DFT results

LAK on r2SCAN geometries predicts that gallium-doped 4H-SiC (P6_3mc) containing 1.3×10²¹ cm⁻³ of substitutional Ga_C (2.78% of that sublattice) (neutral dopants periodically arranged on hexagonal sites (4 Si neighbors, symmetry 3m), undoped lattice constants from r2SCAN, SOC omitted) (remark: not checked against measurements; another form is close in energy, and other methods may prefer it; the valence band edge is ill-defined) has a computed mean energy of the lowest minority-spin impurity band in the gap (above the valence band edge) of 0.72 eV, a computed bottom of the lowest minority-spin impurity band in the gap (above the valence band edge) of 0.63 eV, a computed top of the lowest minority-spin impurity band in the gap (above the valence band edge) of 0.81 eV, an occupied fraction of the lowest minority-spin defect band inside the band gap of 100 %, a share on Ga of the lowest minority-spin impurity band in the gap of 31 % and a neighbor-atom character around Ga of the lowest in-gap impurity band in the minority-spin channel of 27 %.
TASK on r2SCAN geometries predicts that 4H-SiC (P63mc) with Sb on 6.25% of the C sites (3.0×10²¹ cm⁻³) (periodic array of neutral dopants, site beside 4 Si (hexagonal), at the undoped r2SCAN lattice, site symmetry 3m, no spin-orbit coupling) (remark: not checked against measurements; another form is close in energy, and other methods may prefer it; the valence band edge is ill-defined) has a computed mean energy of the lowest minority-spin impurity band in the gap (above the valence band edge) of 0.28 eV, a computed bottom of the lowest minority-spin impurity band in the gap (above the valence band edge) of -0.19 eV, a computed top of the lowest minority-spin impurity band in the gap (above the valence band edge) of 1.40 eV, an occupied fraction of the lowest minority-spin defect band inside the band gap of 100 %, a share on Sb of the lowest minority-spin impurity band in the gap of 36 % and a neighbor-atom character around Sb of the lowest in-gap impurity band in the minority-spin channel of 16 %.
TASK on r2SCAN geometries predicts that Ga-doped 4H-SiC (P6₃mc, 1.56% of C sites substituted, 7.6×10²⁰ cm⁻³) (neutral dopants periodically arranged on hexagonal sites (4 Si neighbors, symmetry 3m), undoped lattice constants from r2SCAN, SOC omitted) (remark: not checked against measurements; another form is close in energy, and other methods may prefer it) has a computed mean energy of the lowest minority-spin impurity band in the gap (above the valence band edge) of 0.92 eV, a computed bottom of the lowest minority-spin impurity band in the gap (above the valence band edge) of 0.88 eV, a computed top of the lowest minority-spin impurity band in the gap (above the valence band edge) of 0.94 eV, an occupied fraction of the lowest minority-spin defect band inside the band gap of 100 %, a share on Ga of the lowest minority-spin impurity band in the gap of 30 % and a neighbor-atom character around Ga of the lowest in-gap impurity band in the minority-spin channel of 25 %.
LAK on r2SCAN geometries gives Ge-doped GaN (P63mc, 6.25% of N sites substituted, 2.7×10²¹ cm⁻³) (periodic charge-neutral doping, pristine r2SCAN lattice constants, SOC not included) (remark: not checked against measurements; the valence band edge is ill-defined) a computed mean energy of the lowest minority-spin impurity band in the gap (above the valence band edge) of 0.38 eV, a computed bottom of the lowest minority-spin impurity band in the gap (above the valence band edge) of -0.18 eV, a computed top of the lowest minority-spin impurity band in the gap (above the valence band edge) of 0.75 eV, an occupied fraction of the lowest minority-spin defect band inside the band gap of 100 %, a share on Ge of the lowest minority-spin impurity band in the gap of 30 % and a neighbor-atom character around Ge of the lowest in-gap impurity band in the minority-spin channel of 32 %.
LAK on r2SCAN geometries predicts that nitrogen-doped 4H-SiC (P6_3mc) containing 1.0×10²¹ cm⁻³ of substitutional N_Si (2.08% of that sublattice) (neutral dopants periodically arranged on hexagonal sites (4 C neighbors, symmetry 3m), undoped lattice constants from r2SCAN, SOC omitted) (remark: not checked against measurements; another form is close in energy, and other methods may prefer it) has a computed mean energy of the lowest minority-spin impurity band in the gap (above the valence band edge) of 0.30 eV, a computed bottom of the lowest minority-spin impurity band in the gap (above the valence band edge) of 0.15 eV, a computed top of the lowest minority-spin impurity band in the gap (above the valence band edge) of 0.50 eV, an occupied fraction of the lowest minority-spin defect band inside the band gap of 100 %, a share on N of the lowest minority-spin impurity band in the gap of 23 % and a neighbor-atom character around N of the lowest in-gap impurity band in the minority-spin channel of 26 %.
r2SCAN predicts that aluminum-doped 4H-SiC (P6_3mc) containing 1.0×10²¹ cm⁻³ of substitutional Al_C (2.08% of that sublattice) (neutral dopants periodically arranged on hexagonal sites (4 Si neighbors, symmetry 3m), undoped lattice constants from r2SCAN, SOC omitted) (remark: not checked against measurements; another form is close in energy, and other methods may prefer it; the valence band edge is ill-defined) has a computed mean energy of the lowest minority-spin impurity band in the gap (above the valence band edge) of 0.87 eV, a computed bottom of the lowest minority-spin impurity band in the gap (above the valence band edge) of 0.84 eV, a computed top of the lowest minority-spin impurity band in the gap (above the valence band edge) of 0.88 eV, an occupied fraction of the lowest minority-spin defect band inside the band gap of 100 %, a share on Al of the lowest minority-spin impurity band in the gap of 20 % and a neighbor-atom character around Al of the lowest in-gap impurity band in the minority-spin channel of 31 %.
LAK on r2SCAN geometries predicts that bismuth-doped 4H-SiC (P6_3mc) containing 3.0×10²¹ cm⁻³ of substitutional Bi_C (6.25% of that sublattice) (neutral dopants periodically arranged on hexagonal sites (4 Si neighbors, symmetry 3m), undoped lattice constants from r2SCAN, SOC omitted) (remark: not checked against measurements; another form is close in energy, and other methods may prefer it; the valence band edge is ill-defined) has a computed mean energy of the lowest minority-spin impurity band in the gap (above the valence band edge) of 0.46 eV, a computed bottom of the lowest minority-spin impurity band in the gap (above the valence band edge) of 0.07 eV, a computed top of the lowest minority-spin impurity band in the gap (above the valence band edge) of 0.95 eV, an occupied fraction of the lowest minority-spin defect band inside the band gap of 100 %, a share on Bi of the lowest minority-spin impurity band in the gap of 31 % and a neighbor-atom character around Bi of the lowest in-gap impurity band in the minority-spin channel of 19 %.
LAK on r2SCAN geometries gives aluminum-doped 4H-SiC (P6_3mc) containing 3.0×10²¹ cm⁻³ of substitutional Al_C (6.25% of that sublattice) (neutral dopants periodically arranged on hexagonal sites (4 Si neighbors, symmetry 3m), undoped lattice constants from r2SCAN, SOC omitted) (remark: not checked against measurements; another form is close in energy, and other methods may prefer it) a computed mean energy of the lowest minority-spin impurity band in the gap (above the valence band edge) of 0.60 eV, a computed bottom of the lowest minority-spin impurity band in the gap (above the valence band edge) of -0.04 eV, a computed top of the lowest minority-spin impurity band in the gap (above the valence band edge) of 1.15 eV, an occupied fraction of the lowest minority-spin defect band inside the band gap of 100 %, a share on Al of the lowest minority-spin impurity band in the gap of 20 % and a neighbor-atom character around Al of the lowest in-gap impurity band in the minority-spin channel of 35 %.